Calculated properties

| Crystal | Case | Theory | Remark | Calculated average energy of the spin-majority Be p gap state, referenced to the valence-band maximum [eV] | Calculated lowest energy of the majority-spin Be p-like state in the forbidden gap, measured from the valence-band maximum [eV] | Calculated top of the majority-spin-channel Be p defect band in the gap, referenced to the VBM [eV] | Electron occupancy of the spin-up (majority) Be p level in the gap [%] | Be weight of the majority-spin Be p gap level [%] |
|---|---|---|---|---|---|---|---|---|
| 3C-SiC (F-43m) with Be on 3.12% of the C sites (1.5×10²¹ cm⁻³) | periodic array of neutral dopants, at the undoped r2SCAN lattice, site symmetry -42m, no spin-orbit coupling | HSE06 on r2SCAN geometries | not checked against measurements; another form is close in energy, and other methods may prefer it; the valence band edge is ill-defined | 0.17 | 0.17 | 0.17 | 100 | 27 |